Simulation summary

When Ti2SiGeO8 (I-4m2) is calculated with LDA, the computed smallest direct gap is 2.738 eV.

When Fe2Ni (Cmmm) is calculated with PBEsol, the net magnetic moment is 1.79 μB/atom.

When Mg2Be2SSe3 (P3m1) is calculated with TM, the mean electron effective mass is 0.27 m_e.

We ran SevenNet-0 (machine-learned potential) on ScCuGe (P-62m) and found that its formation energy is -0.69 eV/atom.